Simulation summary

Calculations on struvite-type TlMgPO4·6H2O with an optimally tuned hybrid (PBE-based) yield a SR exact-exchange weight from optimal tuning of 33.1 % and a Wannier spread Ω of the orbital used for tuning of 2.77 Å².
Calculations on ZrSnO4 (Cmmm, no. 65) with an optimally tuned hybrid (PBE-based) yield a SR exact-exchange weight from optimal tuning of 25.2 % and a Wannier spread Ω of the orbital used for tuning of 0.95 Å².